Calculated properties

Task: estimate the AM05 result for TiPt (P4/nmm) (remark: doubtful: it includes the strain energy of another functional's geometry).
Answer: ΔH_f -0.77 eV/atom

Task: estimate the GGA-PBEsol result for Co2PtNi (P4/mmm).
Answer: ΔH_f -0.06 eV/atom

Q: What does HSE06 hybrid DFT give for Ba4PbO5 (I4/m)?
A: The ΔH_f is -2.22 eV/atom.

Task: estimate the r2SCAN meta-GGA result for Sn2Cd3S3Se2 (R3m).
Answer: ΔH_f -0.51 eV/atom

Task: estimate the HSE06 hybrid DFT result for ZnHg2S2Se (Cmc21).
Answer: ΔH_f -0.45 eV/atom

Task: estimate the PET-MAD-S 1.6 (machine-learned potential) result for Ca4Au3Sb (I4/mmm).
Answer: ΔH_f -0.91 eV/atom

Q: What does PET-MAD-S 1.6 (machine-learned potential) give for Cs3Cu2Cl3IBr (I-4m2)?
A: The ΔH_f is -1.47 eV/atom.

Task: estimate the SevenNet-0 (machine-learned potential) result for Co6IrGe4 (P3m1).
Answer: ΔH_f -0.12 eV/atom

Q: What does PET-OMAD-S (machine-learned potential) give for Zn5Te2SSe2 (P1) (P1 order with 61% unlike pairs)?
A: The ΔH_f is -0.57 eV/atom.

Q: What does GGA-PBEsol give for CuBiO2 (P63/mmc)?
A: The ΔH_f is -0.87 eV/atom.

Q: What does PET-OMat-S (machine-learned potential) give for Sc3Fe2Au (P4/mmm)?
A: The ΔH_f is -0.32 eV/atom.

Task: estimate the PET-OMat-S+D3(BJ) (machine-learned potential) result for Cu2CdSiTe4 (Aem2).
Answer: ΔH_f -0.08 eV/atom

Q: What does r2SCAN+D3(BJ) give for HfSn3S5Te3 (P3m1)?
A: The ΔH_f is -0.62 eV/atom.

Q: What does DFT-LDA give for Nb3TiN3 (Immm)?
A: The ΔH_f is -1.46 eV/atom.

Q: What does MACE-MPA-0 (machine-learned potential) give for Pt3Tl2SeS (R3m) (remark: doubtful: it relaxed to a cell whose proportions differ from the given one's by over 8%)?
A: The ΔH_f is -0.23 eV/atom.

Q: What does GGA-PBEsol give for Cs2AgCoCl6 (P-3m1)?
A: The ΔH_f is -1.21 eV/atom.